HgCd4Se5 in R3m by DFT-PBEsol (remark: doubtful: two programs disagree under PBEsol) -> lattice thermal conductivity along the c axis at 300 K 1.514 W/(m K)
Ga3PAs2 in I-4m2 by DFT (r2SCAN) (remark: doubtful: two programs disagree under PBEsol) -> lattice thermal conductivity along the c axis at 300 K 29.75 W/(m K)
Be1 Hg2 S5 Zn2 in R3m, No. 160 by DFT (r2SCAN) (remark: doubtful) -> lattice thermal conductivity along the c axis at 300 K 0.519 W/(m K)
In5As2Sb3 in R3m by DFT (r2SCAN) (remark: doubtful) -> lattice thermal conductivity along the c axis at 300 K 9.472 W/(m K)